Relaxed structures from a DFT study of Se on N's site at the threading edge (a-type) dislocation in AlN (P63mc)

They can include metastable forms and reference structures, such as a clean host or a free molecule. Learned potentials proposed many of the starting structures, and made any amorphous part.

The defect in the perfect supercell (Al336N335Se, charge +1), relaxed in r2SCAN:
672
Lattice="17.088 -18.8346 0 20.1949 18.8346 0 0 0 9.9566" pbc="T T T"
Al 16.787 -16.867 0.121
Al 1.553 -1.244 0.121
Al 3.408 1.968 0.121
N 15.519 -14.334 1.884
N 18.642 -14.342 1.885
N 21.764 -14.334 1.884
N 10.868 -11.656 1.883
N 17.085 -11.653 1.886
N 20.199 -11.653 1.886
N 13.972 -11.649 1.885
N 23.312 -11.649 1.884
N 9.318 -8.969 1.883
N 12.423 -8.964 1.883
N 15.533 -8.964 1.883
N 18.642 -8.965 1.884
N 21.751 -8.964 1.883
N 24.86 -8.963 1.882
N 7.767 -6.281 1.883
N 10.873 -6.276 1.883
N 13.981 -6.276 1.882
N 17.088 -6.276 1.882
N 20.196 -6.276 1.882
N 23.303 -6.275 1.881
N 26.411 -6.276 1.881
N 29.516 -6.278 1.882
N 6.216 -3.592 1.886
N 9.322 -3.588 1.884
N 12.429 -3.587 1.882
N 15.535 -3.586 1.881
N 18.642 -3.587 1.881
N 21.748 -3.587 1.881
N 24.855 -3.587 1.881
N 27.961 -3.587 1.882
N 31.067 -3.589 1.884
N 4.666 -0.9 1.885
N 7.773 -0.896 1.886
N 10.879 -0.896 1.883
N 13.984 -0.897 1.881
N 17.089 -0.897 1.881
N 20.195 -0.897 1.88
N 23.301 -0.897 1.881
N 26.406 -0.897 1.881
N 29.511 -0.897 1.883
N 32.616 -0.897 1.886
N 35.723 -0.9 1.885
N 6.235 1.8 1.884
N 9.334 1.797 1.884
N 12.435 1.795 1.882
N 15.538 1.793 1.881
N 18.643 1.793 1.88
N 21.747 1.793 1.88
N 24.852 1.793 1.881
N 27.955 1.794 1.882
N 31.056 1.796 1.884
N 34.155 1.799 1.884
N 7.778 4.491 1.886
N 10.882 4.487 1.883
N 13.985 4.484 1.881
N 17.09 4.482 1.881
N 20.195 4.482 1.881
N 23.3 4.482 1.881
N 26.405 4.483 1.882
N 29.509 4.486 1.883
N 32.612 4.49 1.886
N 9.327 7.18 1.883
N 12.431 7.176 1.882
N 15.536 7.172 1.881
N 18.642 7.17 1.881
N 21.747 7.17 1.881
N 24.853 7.171 1.882
N 27.959 7.173 1.882
N 10.877 9.868 1.882
N 13.982 9.864 1.882
N 17.087 9.859 1.882
N 20.194 9.857 1.883
N 23.301 9.858 1.883
N 26.409 9.86 1.883
N 18.638 12.543 1.884
N 21.748 12.544 1.886
N 24.858 12.544 1.885
N 15.533 12.553 1.883
N 17.085 15.242 1.886
N 20.189 15.226 1.884
N 23.307 15.226 1.884
N 17.048 -17.017 1.963
N 1.553 -0.943 1.964
N 3.147 1.818 1.964
Al 13.964 -15.237 2.478
Al 17.077 -15.193 2.5
Al 20.206 -15.193 2.5
Al 12.418 -12.548 2.475
Al 15.524 -12.534 2.478
Al 18.642 -12.536 2.476
Al 21.76 -12.533 2.478
Al 10.871 -9.862 2.473
Al 13.976 -9.854 2.474
Al 17.087 -9.853 2.474
Al 20.198 -9.853 2.474
Al 23.308 -9.853 2.474
Al 26.413 -9.86 2.472
Al 9.323 -7.176 2.473
Al 12.427 -7.17 2.472
Al 15.535 -7.168 2.472
Al 18.642 -7.168 2.472
Al 21.75 -7.168 2.472
Al 24.857 -7.169 2.472
Al 27.962 -7.174 2.471
Al 4.673 -4.505 2.478
Al 7.775 -4.49 2.474
Al 10.879 -4.484 2.473
Al 13.984 -4.482 2.471
Al 17.089 -4.481 2.471
Al 20.195 -4.481 2.471
Al 23.301 -4.481 2.471
Al 26.407 -4.483 2.471
Al 29.511 -4.486 2.472
Al 3.147 -1.83 2.5
Al 6.23 -1.803 2.477
Al 9.332 -1.796 2.474
Al 12.434 -1.794 2.472
Al 15.538 -1.793 2.471
Al 18.643 -1.793 2.47
Al 21.747 -1.793 2.47
Al 24.852 -1.793 2.471
Al 27.956 -1.795 2.472
Al 31.058 -1.797 2.474
Al 34.159 -1.804 2.476
Al 1.554 0.897 2.479
Al 4.712 0.88 2.5
Al 7.792 0.897 2.478
Al 10.888 0.897 2.474
Al 13.988 0.897 2.471
Al 17.091 0.896 2.47
Al 20.195 0.896 2.47
Al 23.299 0.896 2.47
Al 26.401 0.896 2.471
Al 29.502 0.896 2.474
Al 32.598 0.895 2.478
Al 35.678 0.88 2.5
Al 6.231 3.598 2.478
Al 9.334 3.592 2.474
Al 12.435 3.588 2.472
Al 15.538 3.586 2.471
Al 18.642 3.585 2.47
Al 21.747 3.585 2.47
Al 24.851 3.585 2.471
Al 27.954 3.587 2.472
Al 31.056 3.591 2.475
Al 7.778 6.288 2.474
Al 10.881 6.281 2.472
Al 13.984 6.277 2.471
Al 17.088 6.274 2.471
Al 20.194 6.273 2.471
Al 23.3 6.273 2.471
Al 26.405 6.275 2.472
Al 29.51 6.279 2.473
Al 12.429 8.969 2.471
Al 15.533 8.963 2.472
Al 18.639 8.96 2.472
Al 21.747 8.96 2.472
Al 24.855 8.961 2.472
Al 27.962 8.965 2.473
Al 17.081 11.648 2.474
Al 20.192 11.645 2.474
Al 23.304 11.646 2.475
Al 26.414 11.649 2.474
Al 13.978 11.656 2.472
Al 15.526 14.343 2.474
Al 18.628 14.329 2.478
Al 21.748 14.33 2.478
Al 20.154 17.005 2.5
N 13.976 -15.244 4.377
N 17.082 -15.208 4.377
N 20.202 -15.208 4.377
N 12.424 -12.553 4.374
N 15.529 -12.543 4.376
N 18.642 -12.546 4.378
N 21.755 -12.542 4.376
N 10.873 -9.864 4.372
N 13.979 -9.858 4.373
N 17.088 -9.859 4.373
N 20.196 -9.859 4.373
N 23.305 -9.857 4.372
N 26.411 -9.863 4.371
N 9.322 -7.176 4.372
N 12.428 -7.171 4.372
N 15.535 -7.171 4.371
N 18.642 -7.171 4.371
N 21.749 -7.171 4.371
N 24.856 -7.171 4.371
N 27.962 -7.174 4.371
N 4.668 -4.497 4.376
N 7.772 -4.487 4.373
N 10.877 -4.484 4.372
N 13.983 -4.483 4.371
N 17.089 -4.482 4.37
N 20.195 -4.482 4.37
N 23.301 -4.482 4.37
N 26.408 -4.483 4.37
N 29.513 -4.485 4.371
N 3.136 -1.818 4.377
N 6.222 -1.798 4.378
N 9.326 -1.795 4.373
N 12.431 -1.794 4.371
N 15.537 -1.794 4.37
N 18.642 -1.793 4.37
N 21.748 -1.793 4.37
N 24.853 -1.794 4.37
N 27.959 -1.794 4.371
N 31.063 -1.796 4.373
N 34.168 -1.799 4.378
N 1.553 0.897 4.425
N 4.697 0.884 4.377
N 7.782 0.897 4.376
N 10.883 0.896 4.372
N 13.986 0.896 4.37
N 17.09 0.896 4.37
N 20.195 0.896 4.37
N 23.3 0.896 4.37
N 26.404 0.896 4.37
N 29.507 0.896 4.372
N 32.608 0.896 4.376
N 35.693 0.884 4.377
N 6.219 3.591 4.377
N 9.327 3.59 4.373
N 12.431 3.587 4.371
N 15.536 3.586 4.37
N 18.642 3.586 4.37
N 21.747 3.586 4.37
N 24.853 3.586 4.37
N 27.958 3.587 4.371
N 31.064 3.589 4.373
N 7.772 6.283 4.373
N 10.877 6.28 4.372
N 13.982 6.277 4.37
N 17.088 6.276 4.37
N 20.194 6.275 4.37
N 23.301 6.275 4.371
N 26.407 6.276 4.371
N 29.513 6.278 4.372
N 12.428 8.969 4.371
N 15.533 8.965 4.371
N 18.64 8.964 4.371
N 21.748 8.964 4.372
N 24.856 8.965 4.372
N 27.963 8.966 4.372
N 13.979 11.657 4.371
N 17.083 11.652 4.372
N 20.193 11.653 4.373
N 23.303 11.653 4.374
N 26.413 11.653 4.373
N 15.53 14.346 4.373
N 18.633 14.338 4.376
N 21.748 14.344 4.377
N 20.165 17.016 4.377
Al 17.026 -17.005 4.895
Al 1.553 -0.968 4.895
Al 3.169 1.83 4.895
Al 15.515 -14.327 4.972
Al 18.642 -14.328 4.979
Al 21.768 -14.326 4.971
Al 10.867 -11.655 4.962
Al 13.971 -11.646 4.963
Al 17.085 -11.646 4.965
Al 20.199 -11.646 4.965
Al 23.313 -11.645 4.963
Al 9.319 -8.969 4.962
Al 12.424 -8.962 4.962
Al 15.533 -8.961 4.962
Al 18.642 -8.96 4.962
Al 21.752 -8.96 4.962
Al 24.861 -8.961 4.961
Al 7.77 -6.283 4.962
Al 10.875 -6.277 4.961
Al 13.982 -6.274 4.961
Al 17.089 -6.273 4.961
Al 20.196 -6.273 4.96
Al 23.303 -6.274 4.96
Al 26.41 -6.275 4.96
Al 29.514 -6.279 4.961
Al 6.222 -3.596 4.965
Al 9.327 -3.589 4.962
Al 12.431 -3.587 4.961
Al 15.537 -3.585 4.96
Al 18.642 -3.585 4.96
Al 21.748 -3.585 4.96
Al 24.854 -3.586 4.96
Al 27.959 -3.588 4.961
Al 31.063 -3.591 4.962
Al 4.679 -0.907 4.98
Al 7.78 -0.899 4.965
Al 10.883 -0.897 4.962
Al 13.986 -0.897 4.96
Al 17.09 -0.896 4.96
Al 20.195 -0.897 4.959
Al 23.3 -0.897 4.96
Al 26.404 -0.897 4.96
Al 29.507 -0.898 4.962
Al 32.61 -0.901 4.965
Al 35.711 -0.908 4.979
Al 6.244 1.8 4.971
Al 9.338 1.797 4.963
Al 12.437 1.795 4.961
Al 15.539 1.793 4.96
Al 18.643 1.793 4.959
Al 21.747 1.792 4.959
Al 24.85 1.793 4.96
Al 27.953 1.794 4.961
Al 31.052 1.796 4.963
Al 34.146 1.799 4.971
Al 7.781 4.493 4.963
Al 10.883 4.488 4.962
Al 13.986 4.484 4.96
Al 17.09 4.482 4.96
Al 20.194 4.481 4.96
Al 23.299 4.481 4.96
Al 26.403 4.483 4.961
Al 29.507 4.486 4.962
Al 32.61 4.491 4.964
Al 9.328 7.181 4.962
Al 12.432 7.176 4.961
Al 15.536 7.171 4.96
Al 18.641 7.169 4.96
Al 21.747 7.169 4.96
Al 24.853 7.17 4.961
Al 27.958 7.173 4.961
Al 10.877 9.868 4.961
Al 13.981 9.863 4.961
Al 17.085 9.857 4.961
Al 20.193 9.855 4.962
Al 23.301 9.856 4.962
Al 26.409 9.858 4.962
Al 18.635 12.54 4.963
Al 21.748 12.541 4.964
Al 24.86 12.54 4.963
Al 15.53 12.55 4.962
Al 17.078 15.238 4.965
Al 20.185 15.218 4.972
Al 23.311 15.219 4.972
N 17.039 -17.012 6.782
N 1.553 -0.953 6.782
N 3.156 1.823 6.782
N 18.642 -14.352 6.882
N 15.52 -14.337 6.869
N 21.763 -14.336 6.869
N 10.868 -11.656 6.861
N 17.087 -11.655 6.865
N 20.196 -11.655 6.864
N 13.972 -11.65 6.861
N 23.311 -11.649 6.861
N 9.318 -8.968 6.861
N 12.423 -8.964 6.861
N 15.533 -8.965 6.862
N 18.642 -8.965 6.861
N 21.75 -8.965 6.861
N 24.86 -8.963 6.86
N 7.767 -6.28 6.862
N 10.873 -6.276 6.861
N 13.981 -6.276 6.86
N 17.088 -6.276 6.86
N 20.196 -6.276 6.86
N 23.303 -6.276 6.86
N 26.411 -6.276 6.86
N 29.516 -6.278 6.86
N 6.216 -3.589 6.865
N 9.322 -3.588 6.862
N 12.429 -3.587 6.86
N 15.535 -3.587 6.86
N 18.642 -3.587 6.859
N 21.748 -3.587 6.859
N 24.855 -3.587 6.859
N 27.961 -3.587 6.86
N 31.067 -3.589 6.861
N 4.658 -0.895 6.882
N 7.771 -0.897 6.865
N 10.878 -0.897 6.861
N 13.984 -0.897 6.86
N 17.089 -0.897 6.859
N 20.195 -0.897 6.859
N 23.301 -0.897 6.859
N 26.406 -0.897 6.86
N 29.512 -0.897 6.861
N 32.619 -0.898 6.864
N 35.732 -0.896 6.882
N 6.232 1.8 6.869
N 9.334 1.797 6.861
N 12.435 1.795 6.86
N 15.538 1.793 6.859
N 18.643 1.793 6.859
N 21.747 1.793 6.859
N 24.852 1.793 6.859
N 27.955 1.794 6.86
N 31.057 1.796 6.861
N 34.158 1.799 6.869
N 7.778 4.491 6.863
N 10.881 4.487 6.861
N 13.985 4.484 6.859
N 17.09 4.482 6.859
N 20.195 4.482 6.859
N 23.3 4.482 6.859
N 26.405 4.483 6.86
N 29.509 4.486 6.861
N 32.612 4.49 6.863
N 9.327 7.18 6.861
N 12.431 7.176 6.86
N 15.536 7.172 6.859
N 18.641 7.17 6.86
N 21.747 7.17 6.86
N 24.853 7.171 6.86
N 27.959 7.173 6.86
N 10.877 9.868 6.86
N 13.982 9.865 6.86
N 17.087 9.859 6.86
N 20.194 9.858 6.861
N 23.301 9.858 6.861
N 26.409 9.86 6.86
N 18.638 12.544 6.861
N 21.748 12.544 6.863
N 24.858 12.544 6.861
N 15.533 12.553 6.861
N 17.085 15.244 6.864
N 20.19 15.228 6.869
N 23.306 15.229 6.869
Al 1.553 0.897 6.954
Al 17.071 -15.235 7.445
Al 20.213 -15.234 7.445
Al 15.525 -12.535 7.45
Al 21.759 -12.535 7.45
Al 26.413 -9.86 7.45
Al 18.642 -7.168 7.45
Al 21.75 -7.168 7.45
Al 24.857 -7.169 7.449
Al 27.962 -7.173 7.449
Al 13.984 -4.482 7.45
Al 17.089 -4.481 7.449
Al 20.195 -4.481 7.449
Al 23.301 -4.481 7.449
Al 26.407 -4.483 7.449
Al 3.108 -1.814 7.445
Al 12.434 -1.794 7.45
Al 15.538 -1.793 7.449
Al 18.643 -1.793 7.449
Al 21.747 -1.793 7.449
Al 24.852 -1.793 7.449
Al 27.956 -1.795 7.45
Al 4.679 0.907 7.445
Al 7.79 0.896 7.45
Al 13.988 0.897 7.449
Al 17.091 0.896 7.449
Al 20.195 0.896 7.448
Al 23.299 0.896 7.449
Al 26.401 0.896 7.449
Al 32.6 0.895 7.45
Al 35.711 0.906 7.445
Al 12.435 3.588 7.45
Al 15.538 3.586 7.449
Al 18.642 3.585 7.449
Al 21.747 3.585 7.449
Al 24.851 3.585 7.449
Al 27.954 3.587 7.45
Al 10.881 6.281 7.45
Al 13.984 6.277 7.449
Al 17.088 6.274 7.449
Al 20.194 6.273 7.449
Al 23.3 6.273 7.449
Al 26.406 6.275 7.45
Al 12.429 8.969 7.449
Al 15.533 8.963 7.449
Al 18.639 8.96 7.45
Al 21.747 8.96 7.45
Al 13.978 11.656 7.45
Al 18.628 14.331 7.45
Al 20.193 17.02 7.444
Al 13.964 -15.237 7.453
Al 12.419 -12.548 7.451
Al 18.642 -12.542 7.458
Al 10.871 -9.862 7.451
Al 13.976 -9.854 7.451
Al 17.088 -9.855 7.452
Al 20.197 -9.854 7.452
Al 23.308 -9.853 7.45
Al 9.323 -7.176 7.451
Al 12.427 -7.17 7.45
Al 15.535 -7.169 7.45
Al 4.672 -4.503 7.45
Al 7.774 -4.489 7.452
Al 10.878 -4.484 7.451
Al 29.511 -4.486 7.45
Al 6.225 -1.799 7.458
Al 9.33 -1.796 7.452
Al 31.06 -1.798 7.452
Al 34.165 -1.801 7.458
Al 10.888 0.897 7.45
Al 29.502 0.896 7.45
Al 6.232 3.599 7.453
Al 9.334 3.592 7.451
Al 31.056 3.59 7.451
Al 7.777 6.288 7.451
Al 29.51 6.279 7.45
Al 24.856 8.961 7.45
Al 27.962 8.965 7.45
Al 17.081 11.648 7.45
Al 20.191 11.646 7.451
Al 23.304 11.646 7.451
Al 26.414 11.649 7.451
Al 15.527 14.344 7.452
Al 21.748 14.329 7.453
N 15.52 -12.517 9.349
N 21.764 -12.516 9.349
N 26.412 -9.861 9.35
N 13.976 -9.85 9.35
N 23.308 -9.849 9.349
N 12.427 -7.169 9.349
N 15.535 -7.169 9.35
N 18.642 -7.169 9.349
N 21.749 -7.169 9.349
N 24.857 -7.168 9.349
N 27.961 -7.174 9.349
N 4.686 -4.517 9.349
N 10.878 -4.484 9.35
N 13.983 -4.482 9.349
N 17.089 -4.482 9.349
N 20.195 -4.482 9.348
N 23.301 -4.482 9.348
N 26.407 -4.483 9.349
N 29.511 -4.486 9.35
N 12.433 -1.794 9.349
N 15.537 -1.794 9.348
N 18.642 -1.793 9.348
N 21.748 -1.793 9.348
N 24.853 -1.794 9.348
N 27.957 -1.795 9.349
Se 1.554 0.897 9.291
N 7.809 0.891 9.349
N 10.891 0.895 9.349
N 13.988 0.896 9.348
N 17.091 0.896 9.348
N 20.195 0.896 9.348
N 23.299 0.896 9.348
N 26.401 0.896 9.348
N 29.499 0.895 9.349
N 32.581 0.89 9.349
N 12.433 3.587 9.349
N 15.537 3.586 9.348
N 18.642 3.586 9.348
N 21.747 3.585 9.348
N 24.852 3.586 9.348
N 27.956 3.587 9.35
N 10.878 6.28 9.35
N 13.982 6.276 9.349
N 17.088 6.275 9.348
N 20.194 6.274 9.349
N 23.301 6.275 9.349
N 26.407 6.276 9.349
N 12.428 8.969 9.349
N 15.531 8.963 9.349
N 18.639 8.962 9.349
N 21.748 8.963 9.35
N 24.856 8.963 9.35
N 27.964 8.964 9.35
N 17.078 11.645 9.35
N 13.977 11.657 9.349
N 18.615 14.317 9.349
N 13.963 -15.237 9.357
N 17.04 -15.184 9.359
N 20.243 -15.184 9.359
N 12.421 -12.548 9.352
N 18.642 -12.544 9.357
N 10.873 -9.862 9.35
N 17.088 -9.855 9.351
N 20.196 -9.855 9.351
N 9.324 -7.176 9.35
N 7.775 -4.489 9.352
N 3.137 -1.866 9.359
N 6.223 -1.799 9.357
N 9.329 -1.797 9.351
N 31.06 -1.798 9.351
N 34.166 -1.8 9.357
N 4.739 0.908 9.359
N 35.651 0.907 9.359
N 6.232 3.599 9.357
N 9.332 3.59 9.351
N 31.058 3.589 9.352
N 7.775 6.287 9.351
N 29.513 6.278 9.35
N 20.191 11.648 9.352
N 23.305 11.648 9.352
N 26.418 11.646 9.35
N 15.526 14.345 9.351
N 21.748 14.329 9.358
N 20.164 16.968 9.359
Al 15.486 -14.282 9.941
Al 18.642 -14.33 9.944
Al 21.797 -14.281 9.941
Al 10.865 -11.653 9.94
Al 13.963 -11.633 9.942
Al 17.085 -11.64 9.942
Al 20.199 -11.64 9.942
Al 23.321 -11.632 9.942
Al 9.319 -8.969 9.94
Al 12.422 -8.959 9.94
Al 15.532 -8.958 9.94
Al 18.642 -8.957 9.94
Al 21.752 -8.957 9.939
Al 24.863 -8.957 9.939
Al 7.772 -6.284 9.94
Al 10.875 -6.276 9.94
Al 13.982 -6.273 9.939
Al 17.089 -6.272 9.939
Al 20.196 -6.272 9.939
Al 23.303 -6.272 9.938
Al 26.41 -6.274 9.939
Al 29.513 -6.28 9.939
Al 6.227 -3.599 9.942
Al 9.329 -3.591 9.941
Al 12.432 -3.587 9.939
Al 15.537 -3.585 9.938
Al 18.643 -3.585 9.938
Al 21.748 -3.585 9.938
Al 24.854 -3.586 9.938
Al 27.958 -3.588 9.939
Al 31.06 -3.593 9.94
Al 4.677 -0.906 9.944
Al 7.785 -0.902 9.942
Al 10.885 -0.898 9.94
Al 13.987 -0.897 9.938
Al 17.091 -0.896 9.938
Al 20.195 -0.896 9.938
Al 23.299 -0.897 9.938
Al 26.403 -0.897 9.938
Al 29.505 -0.899 9.939
Al 32.605 -0.903 9.942
Al 35.712 -0.907 9.944
Al 6.297 1.803 9.941
Al 9.353 1.797 9.942
Al 12.442 1.795 9.939
Al 15.541 1.793 9.938
Al 18.643 1.792 9.938
Al 21.746 1.792 9.938
Al 24.849 1.793 9.938
Al 27.948 1.794 9.939
Al 31.037 1.796 9.942
Al 34.093 1.802 9.941
Al 7.792 4.499 9.943
Al 10.887 4.489 9.94
Al 13.987 4.484 9.939
Al 17.09 4.481 9.938
Al 20.194 4.481 9.938
Al 23.299 4.481 9.938
Al 26.402 4.483 9.939
Al 29.503 4.487 9.94
Al 32.599 4.498 9.944
Al 9.331 7.183 9.94
Al 12.433 7.176 9.939
Al 15.535 7.17 9.939
Al 18.641 7.168 9.939
Al 21.747 7.167 9.939
Al 24.853 7.169 9.939
Al 27.958 7.172 9.94
Al 10.878 9.869 9.939
Al 13.981 9.863 9.939
Al 17.083 9.853 9.94
Al 20.193 9.851 9.94
Al 23.302 9.852 9.94
Al 26.411 9.854 9.94
Al 15.528 12.548 9.94
Al 18.628 12.527 9.942
Al 21.748 12.528 9.944
Al 24.867 12.527 9.942
Al 17.074 15.235 9.942
Al 20.16 15.171 9.941
Al 23.336 15.171 9.941
